Computed values

Within vdW-DF3-opt2, TiNbO4 (titanium niobium oxide) (#8) (remark: doubtful: the result may have an error that comes from the set-up or the analysis) is found to have a density of states within about 0.4 eV of the Fermi level of 0.502 states/eV per atom.

Within MS-PBEl, an Al substitutional on Si in TaCoSi (tantalum cobalt silicide) (#62) (1 in every 8 substituted) is found to have a density of states within about 0.4 eV of the Fermi level of 0.452 states/eV per atom.

Within GGA-PBEsol, a W substitutional on Fe in Fe-Ir compound FeIr3 (#123) (1 in every 8 substituted) is found to have a density of states within about 0.4 eV of the Fermi level of 1.006 states/eV per atom, a spin polarisation near the Fermi level of 2.09 %, a net spin moment of the cell of 2.641 μB and a largest spin moment on one atom of 2.541 μB.

the Ag-Al compound Ag4Al3 (#1) was studied in SCAN+rVV10, where its density of states within about 0.4 eV of the Fermi level equals 0.293 states/eV per atom.

Within GGA-PBEsol, MoPdSe4 (molybdenum palladium selenide) (#14) is found to have a density of states within about 0.4 eV of the Fermi level of 0.569 states/eV per atom.

A neutral Se vacancy (next to 1 Mo and 2 Ta) in TaMo2ReSe8 (Pmm2) (24-atom cell) was studied in r²SCAN+rVV10, where its density of states within about 0.4 eV of the Fermi level equals 0.280 states/eV per atom, its spin polarisation near the Fermi level equals -1.63 %, its net spin moment of the cell equals 1.123 μB and its largest spin moment on one atom equals 0.333 μB.

Ti2WC2 (R3m) was studied in MS-PBEl, where its density of states within about 0.4 eV of the Fermi level equals 0.294 states/eV per atom.

the Ti-Nb-Ru compound TiNbRu2 (#123) was studied in GGA-PBEsol, where its density of states within about 0.4 eV of the Fermi level equals 0.794 states/eV per atom.